Computed values

compound & case & functional & remark & result \\
\hline
gas-phase reaction AlEt3(py) → AlEt3 + pyridine & py: pyridine & ωB97M-V//PBE0-D3(BJ) & this method missed its lab check & ΔH$_{diss}$(298 K) of the bond 113.2 kJ/mol; G(products) − G(reactants) at 298 K and 1 bar 64 kJ/mol; G(products) − G(reactants) at 500 K and 1 bar 29 kJ/mol; G(products) − G(reactants) at 700 K and 1 bar -5 kJ/mol \\
the gas-phase reaction Li(NH2) → Li + NH2 & - & r²SCAN-D4//PBE0-D3(BJ) & not checked against measurements & ΔH$_{diss}$(298 K) of the bond 281.9 kJ/mol \\
gas-phase reaction Ga(iPrCp)3 → Ga(iPrCp)2 + iPrCp & - & r²SCAN-D4//PBE0-D3(BJ) & not checked against measurements; a species has a lower, rearranged form & ΔH$_{diss}$(298 K) of the bond 239.8 kJ/mol \\
gas-phase reaction MgCl(NH2) → MgCl + NH2 & - & ωB97M-V//PBE0-D3(BJ) & not checked against measurements & ΔH$_{diss}$(298 K) of the bond 354.2 kJ/mol; G(products) − G(reactants) at 298 K and 1 bar 313 kJ/mol; G(products) − G(reactants) at 500 K and 1 bar 284 kJ/mol; G(products) − G(reactants) at 700 K and 1 bar 257 kJ/mol \\
the gas-phase reaction NiCl2(OMe2) → NiCl2 + Me2O & - & ωB97M(2)//PBE0-D3(BJ) & this method missed its lab check & ΔH$_{diss}$(298 K) of the bond 85.6 kJ/mol \\
gas-phase reaction AgCl(OH2) → AgCl + H2O & - & ωB97M-V//PBE0-D3(BJ) in PySCF & not checked against measurements & ΔH$_{diss}$(298 K) of the bond 71.7 kJ/mol \\
gas-phase reaction Cu(hfac)(SMe2) → Cu(hfac) + Me2S & hfac: hexafluoroacetylacetonato & CCSD(T)//PBE0-D3(BJ) & - & ΔH$_{diss}$(298 K) of the bond 144.6 kJ/mol \\
gas-phase reaction ZnEt → Zn + Et & - & CCSD(T)//PBE0-D3(BJ) & - & ΔH$_{diss}$(298 K) of the bond 50.7 kJ/mol \\
the gas-phase reaction Ge(iPr-amd)2 → Ge(iPr-amd) + iPr-amd & iPr-amd: N,N'-diisopropylacetamidinato & PBE0-D3(BJ) & not checked against measurements & ΔH$_{diss}$(298 K) of the bond 281.3 kJ/mol; ΔS$_{rxn}$ at 298 K and 1 bar 246 J/(mol K) \\
gas-phase reaction YCp2Me → YCp2 + Me & - & r²SCAN-D4//PBE0-D3(BJ) & not checked against measurements & ΔH$_{diss}$(298 K) of the bond 267.1 kJ/mol \\
gas-phase reaction Sn(NMe2)2(OiPr)2 → Sn(NMe2)(OiPr)2 + NMe2 & - & CCSD(T)//PBE0-D3(BJ) & not checked against measurements; the program warned about an electronic state & ΔH$_{diss}$(298 K) of the bond 304.2 kJ/mol \\
gas-phase reaction RuF5 → RuF4 + F & - & PBE0-D3(BJ) & not checked against measurements & ΔH$_{diss}$(298 K) of the bond 248.7 kJ/mol; ΔS$_{rxn}$ at 298 K and 1 bar 142 J/(mol K) \\
the gas-phase reaction GaCl2(NHMe) → GaCl2 + NHMe & - & ωB97M-V//PBE0-D3(BJ) & not checked against measurements & ΔH$_{diss}$(298 K) of the bond 330.2 kJ/mol; G(products) − G(reactants) at 298 K and 1 bar 279 kJ/mol; G(products) − G(reactants) at 500 K and 1 bar 243 kJ/mol; G(products) − G(reactants) at 700 K and 1 bar 207 kJ/mol \\
the gas-phase reaction Zr(SiH3)(NMe2)3 → Zr(NMe2)3 + SiH3 & - & ωB97M(2)//PBE0-D3(BJ) & not checked against measurements & ΔH$_{diss}$(298 K) of the bond 283.0 kJ/mol \\
gas-phase reaction SnMe2 → SnMe + Me & - & CCSD(T)//PBE0-D3(BJ) & spin-orbit coupling is treated only roughly & ΔH$_{diss}$(298 K) of the bond 228.5 kJ/mol \\
gas-phase reaction GaH2(OEt) → GaH2 + OEt & - & CCSD(T)//PBE0-D3(BJ) & not checked against measurements & ΔH$_{diss}$(298 K) of the bond 405.1 kJ/mol \\
gas-phase reaction MoCl5(hmds) → MoCl5 + hmds & hmds: bis(trimethylsilyl)amido & ωB97M-V//PBE0-D3(BJ) & not checked against measurements; unsure, as CCSD(T) disagrees & ΔH$_{diss}$(298 K) of the bond 128.8 kJ/mol; G(products) − G(reactants) at 298 K and 1 bar 60 kJ/mol; G(products) − G(reactants) at 500 K and 1 bar 13 kJ/mol; G(products) − G(reactants) at 700 K and 1 bar -34 kJ/mol \\
gas-phase reaction ZrFCl3 → ZrCl3 + F & - & PBE0-D3(BJ) & not checked against measurements & ΔH$_{diss}$(298 K) of the bond 619.1 kJ/mol; ΔS$_{rxn}$ at 298 K and 1 bar 135 J/(mol K) \\
gas-phase reaction Ir(hfac)(chd) → Ir(chd) + hfac & chd: 1,3-cyclohexadiene, hfac: hexafluoroacetylacetonato & ωB97M(2)//PBE0-D3(BJ) & not checked against measurements & ΔH$_{diss}$(298 K) of the bond 549.0 kJ/mol \\
gas-phase reaction Sr(OH)2 → Sr(OH) + OH & - & ωB97M(2)//PBE0-D3(BJ) & not checked against measurements & ΔH$_{diss}$(298 K) of the bond 428.7 kJ/mol \\
the gas-phase reaction Si(NMe2)3(NEtMe) → Si(NMe2)3 + NEtMe & - & ωB97M(2)//PBE0-D3(BJ) & not checked against measurements & ΔH$_{diss}$(298 K) of the bond 420.5 kJ/mol \\
gas-phase reaction IrCl(PF3)2 → IrCl(PF3) + PF3 & - & ωB97M-V//PBE0-D3(BJ) in PySCF & not checked against measurements; unsure, as CCSD(T) disagrees; spin-orbit coupling is treated only roughly & ΔH$_{diss}$(298 K) of the bond 228.0 kJ/mol \\
gas-phase reaction GeH2(NHMe2) → GeH2 + HNMe2 & - & ωB97M-V//PBE0-D3(BJ) & not checked against measurements & ΔH$_{diss}$(298 K) of the bond 116.3 kJ/mol; G(products) − G(reactants) at 298 K and 1 bar 70 kJ/mol; G(products) − G(reactants) at 500 K and 1 bar 39 kJ/mol; G(products) − G(reactants) at 700 K and 1 bar 9 kJ/mol \\
gas-phase reaction InMe2(dmae) → InMe2 + dmae & dmae: 2-dimethylaminoethoxo & PBE0-D3(BJ) & not checked against measurements & ΔH$_{diss}$(298 K) of the bond 365.5 kJ/mol; ΔS$_{rxn}$ at 298 K and 1 bar 208 J/(mol K) \\